Calculated properties

BF<sub>2</sub>* → BF* + F* on Mo(321) by r2SCAN+rVV10//rev-vdW-DF2 (remark: not checked against measurements) → ΔE<sub>r</sub> (each adsorbed species calculated separately) -1.29 eV
the reaction CHNH2* → CNH2* + H* on Ru(10-11) by r2SCAN+rVV10//rev-vdW-DF2 (remark: not checked against measurements) → ΔE<sub>r</sub> (each adsorbed species calculated separately) -0.76 eV